Calculated properties

adlayer of iPr-amd on Co(0001), 1.33 nm² cell, iPr-amd: N,N'-diisopropylacetamidinate by optB88-vdW//rev-vdW-DF2 (remark: not checked against measurements) → adlayer energy of formation normalized per adsorbate, 0.8 adsorbates per nm², reference gases CH<sub>4</sub>, NH<sub>3</sub> and H<sub>2</sub> 5.19 eV, adlayer energy of formation normalized per adsorbate, 1.5 adsorbates per nm², reference gases CH<sub>4</sub>, NH<sub>3</sub> and H<sub>2</sub> 5.29 eV, adlayer energy of formation normalized per adsorbate, 2.3 adsorbates per nm², reference gases CH<sub>4</sub>, NH<sub>3</sub> and H<sub>2</sub> 6.10 eV
adlayer of EtCp on Si-terminated CoSi2(111), 1.49 nm² of surface per periodic cell by RPBE//rev-vdW-DF2 (remark: not checked against measurements; lies above a mixture of thinner and denser layers in rev-vdW-DF2) → average formation energy per adsorbed species at 3.4 per square nanometre, relative to CH<sub>4</sub> and H<sub>2</sub> in the gas phase 9.02 eV
an adlayer of CH3O on Ni(111), 0.85 nm² cell by r²SCAN+rVV10//rev-vdW-DF2 (remark: not checked against measurements; its magnetic state may differ from rev-vdW-DF2's) → adlayer energy of formation normalized per adsorbate, 4.7 adsorbates per nm², reference gases CH<sub>4</sub>, H<sub>2</sub>O and H<sub>2</sub> 0.26 eV, adlayer energy of formation normalized per adsorbate, 5.9 adsorbates per nm², reference gases CH<sub>4</sub>, H<sub>2</sub>O and H<sub>2</sub> 0.44 eV, adlayer energy of formation normalized per adsorbate, 7.1 adsorbates per nm², reference gases CH<sub>4</sub>, H<sub>2</sub>O and H<sub>2</sub> 0.53 eV, adlayer energy of formation normalized per adsorbate, 10.6 adsorbates per nm², reference gases CH<sub>4</sub>, H<sub>2</sub>O and H<sub>2</sub> 0.97 eV
adlayer of Cp on Si-terminated C54-TiSi2(111), 1.36 nm² of surface per periodic cell by r²SCAN+rVV10//rev-vdW-DF2 (remark: not checked against measurements; the surface itself rearranges) → average formation energy per adsorbed species at 0.7 per square nanometre, relative to CH<sub>4</sub> and H<sub>2</sub> in the gas phase 6.04 eV, average formation energy per adsorbed species at 5.1 per square nanometre, relative to CH<sub>4</sub> and H<sub>2</sub> in the gas phase 6.84 eV
an adlayer of CH on Mo(321), 1.11 nm² cell by rev-vdW-DF2 (remark: the surface itself rearranges; at best metastable in rev-vdW-DF2) → average formation energy per adsorbed species at 11.7 per square nanometre, relative to CH<sub>4</sub> and H<sub>2</sub> in the gas phase 0.62 eV
adlayer of acac on Al-terminated θ-CuAl2(001), 1.46 nm² cell, acac: acetylacetonate by RPBE//rev-vdW-DF2 (remark: not checked against measurements; the surface itself rearranges; a forced packing, past saturation) → adlayer energy of formation normalized per adsorbate, 4.8 adsorbates per nm², reference gases CH<sub>4</sub>, H<sub>2</sub>O and H<sub>2</sub> 6.71 eV, adlayer energy of formation normalized per adsorbate, 5.5 adsorbates per nm², reference gases CH<sub>4</sub>, H<sub>2</sub>O and H<sub>2</sub> 7.66 eV
CN-covered Al-terminated Al<sub>3</sub>Ti(110), 1.4 nm² of surface per periodic cell by rev-vdW-DF2 (remark: not checked against measurements; the surface itself rearranges; may be far too high, as forms that rebuild the surface were set aside) → adlayer energy of formation normalized per adsorbate, 7.1 adsorbates per nm², reference gases CH<sub>4</sub>, NH<sub>3</sub> and H<sub>2</sub> 1.99 eV, adlayer energy of formation normalized per adsorbate, 8.6 adsorbates per nm², reference gases CH<sub>4</sub>, NH<sub>3</sub> and H<sub>2</sub> 2.10 eV
an adlayer of NH on Mo/Si-terminated tetragonal MoSi2(110), 1.25 nm² cell by RPBE//rev-vdW-DF2 (remark: not checked against measurements; the surface itself rearranges; may be far too high, as forms that rebuild the surface were set aside) → average formation energy per adsorbed species at 14.4 per square nanometre, relative to NH<sub>3</sub> and H<sub>2</sub> in the gas phase 0.67 eV
NH on CsCl-type RuSi(110) with mixed Ru/Si termination, 0.97 nm² of surface per periodic cell by rev-vdW-DF2 (remark: not checked against measurements; the surface itself rearranges; lies above a mixture of thinner and denser layers in rev-vdW-DF2) → average formation energy per adsorbed species at 9.3 per square nanometre, relative to NH<sub>3</sub> and H<sub>2</sub> in the gas phase 0.01 eV, average formation energy per adsorbed species at 13.4 per square nanometre, relative to NH<sub>3</sub> and H<sub>2</sub> in the gas phase 0.15 eV
adlayer of NbCp on Si-terminated NbSi2(10-12), 2.05 nm² of surface per periodic cell by r²SCAN+rVV10//rev-vdW-DF2 (remark: not checked against measurements; the surface itself rearranges) → average formation energy per adsorbate at a coverage of 2.0 nm⁻², relative to bulk Nb and gas-phase CH<sub>4</sub> and H<sub>2</sub> 3.93 eV, average formation energy per adsorbate at a coverage of 2.4 nm⁻², relative to bulk Nb and gas-phase CH<sub>4</sub> and H<sub>2</sub> 4.05 eV, average formation energy per adsorbate at a coverage of 2.9 nm⁻², relative to bulk Nb and gas-phase CH<sub>4</sub> and H<sub>2</sub> 4.22 eV, average formation energy per adsorbate at a coverage of 3.4 nm⁻², relative to bulk Nb and gas-phase CH<sub>4</sub> and H<sub>2</sub> 4.43 eV, average formation energy per adsorbate at a coverage of 4.9 nm⁻², relative to bulk Nb and gas-phase CH<sub>4</sub> and H<sub>2</sub> 5.34 eV
SiF-covered Si-terminated NiSi<sub>2</sub>(111), 1.15 nm² of surface per periodic cell by RPBE//rev-vdW-DF2 (remark: not checked against measurements; lies above a mixture of thinner and denser layers in rev-vdW-DF2) → adlayer energy of formation normalized per adsorbate, 2.6 adsorbates per nm², reference gases HF, SiH<sub>4</sub> and H<sub>2</sub> -0.98 eV
layer of O adatoms on the Si-terminated (10-12) surface of TaSi<sub>2</sub>, 1.53 nm² of surface per periodic cell by rev-vdW-DF2 (remark: not checked against measurements; the surface itself rearranges; lies above a mixture of thinner and denser layers in rev-vdW-DF2) → mean reaction energy per adsorbate for forming the adlayer from O<sub>2</sub>(g), at 5.9 nm⁻² -3.77 eV, mean reaction energy per adsorbate for forming the adlayer from O<sub>2</sub>(g), at 7.9 nm⁻² -3.74 eV, mean reaction energy per adsorbate for forming the adlayer from O<sub>2</sub>(g), at 9.8 nm⁻² -3.76 eV, mean reaction energy per adsorbate for forming the adlayer from O<sub>2</sub>(g), at 11.8 nm⁻² -3.73 eV, mean reaction energy per adsorbate for forming the adlayer from O<sub>2</sub>(g), at 18.3 nm⁻² -3.68 eV